compound, symmetry, system, theory, remark, result
Sc2MnAgC, P4/mmm, +1.5% uniaxial strain along [001], MACE-MPA-0 (machine-learned potential), -, highest Γ-point phonon frequency of the simulation cell 550.5 cm-1; E_strained − E_unstrained 1.147 meV per atom; longitudinal stress in uniaxial tension (+) or compression (−) 1.484 GPa
PbS2, No. 58, -, PBEsol, -, highest Γ-point phonon frequency of the simulation cell 485.5 cm-1
LaSeO, No. 64, -, r2SCAN, -, highest Γ-point phonon frequency of the simulation cell 477.5 cm-1
Cs4SnPbSb4, I222, -, HSE06, -, highest Γ-point phonon frequency of the simulation cell 175.2 cm-1; ΔH_mix relative to Cs2SnSb2 (Ibam) and Cs2PbSb2 (Ibam) 0.461 meV per atom
Hg2BeTeSe2, No. 36, -, PBEsol, -, highest Γ-point phonon frequency of the simulation cell 500.1 cm-1; ΔH_mix relative to BeHg2Te3 (Cmc21) and BeHg2Se3 (Cmc21) 14.48 meV per atom; orientationally averaged effective hole mass (harmonic average) 0.121 m_e
PbNiO3, No. 148, -, HSE06, doubtful: it relaxed to a cell whose proportions differ from the given one's by over 8%, highest Γ-point phonon frequency of the simulation cell 717.9 cm-1
Ag2O, Cmcm, -, r2SCAN, -, highest Γ-point phonon frequency of the simulation cell 491.6 cm-1
Nb2HfSrO8, No. 12, -, HSE06, -, highest Γ-point phonon frequency of the simulation cell 940.9 cm-1
LiAuY, No. 8, -, PET-MAD-S 1.6 (machine-learned potential), -, highest Γ-point phonon frequency of the simulation cell 405.0 cm-1
PdK2Br4, No. 139, -, HSE06, -, highest Γ-point phonon frequency of the simulation cell 251.4 cm-1
InIBr2, Cm, -, HSE06+D3, -, highest Γ-point phonon frequency of the simulation cell 193.6 cm-1
RuFeSc2, No. 123, -, HSE06, doubtful, highest Γ-point phonon frequency of the simulation cell 295.0 cm-1
AuK3SeS, No. 161, -, r2SCAN, -, highest Γ-point phonon frequency of the simulation cell 338.1 cm-1; ΔH_mix relative to K3AuSe2 (R-3c) and K3AuS2 (R-3c) 1.818 meV per atom
MnRb2I4, No. 139, (001) in-plane biaxial strain of -0.75%, PBEsol, -, highest Γ-point phonon frequency of the simulation cell 155.7 cm-1; largest local spin magnetic moment μ_spin 4.334 μ_B; E_strained − E_unstrained 0.411 meV per atom; direction-averaged in-plane stress σ_ip (positive for tension) -0.219 GPa
Cs6OS2, No. 164, -, r2SCAN, -, highest Γ-point phonon frequency of the simulation cell 241.7 cm-1
TaP, No. 109, -, MACE-MPA-0 (machine-learned potential), -, highest Γ-point phonon frequency of the simulation cell 334.9 cm-1